When Cl₄SSm₂ (space group C2/c) (at 300 kelvin) is calculated with DFT (r2SCAN), the frequency below which phonons contribute 50% of κ_L is 36 cm⁻¹ and the frequency below which phonons contribute 90% of κ_L is 119 cm⁻¹.
We ran DFT (r2SCAN) on Pr2Be2GeO7 (space group P-421m) (at 300 K) and found that its frequency below which phonons contribute 50% of κ_L is 55 cm⁻¹ and its frequency below which phonons contribute 90% of κ_L is 131 cm⁻¹.
When BaSr2Bi2 (space group P-3m1) (at 600 K) is calculated with r2SCAN+rVV10, the frequency below which phonons contribute 50% of κ_L is 26 cm⁻¹ and the frequency below which phonons contribute 90% of κ_L is 56 cm⁻¹.
When MgO₃V (space group Cmcm) (at 300 kelvin) is calculated with r2SCAN+U, the frequency below which phonons contribute 50% of κ_L is 72 cm⁻¹ and the frequency below which phonons contribute 90% of κ_L is 350 cm⁻¹.